DFT results

Within r²SCAN+rVV10, the reaction O-H* + Sn(tBu)(NMe2)3 → O-Sn(tBu)(NMe2)2* + HNMe2 (first ligand exchange) on amorphous InGaZnO4 with 6.9 OH per nm² (1.16 nm² cell) (remark: one patch of a glass that a learned potential made; charges from the smooth valence density) is found to have a Bader charge of the reacting O atom at the transition state of -1.31 e, a Bader charge of the reacting H atom at the transition state of 0.60 e, a Bader charge of the reacting Sn atom at the transition state of 1.96 e and a Bader charge of the reacting N atom at the transition state of -1.24 e.
Within r²SCAN+rVV10, the reaction O-Sb(OEt)2* + Sb(SiMe3)3 → O-Sb(OEt)(Sb(SiMe3)2)* + SiMe3(OEt) (ligand swap with a co-reactant; following O-H* + Sb(OEt)3 → O-Sb(OEt)2* + EtOH; the grafted Sb is bonded to one O of the surface) on hydroxylated α-cristobalite SiO2(101) with 4.9 single silanols per nm² (in-plane supercell area 1.63 nm²) is found to have a Bader charge of the reacting O atom at the transition state of -1.34 e and a Bader charge of the reacting Si atom at the transition state of 2.76 e.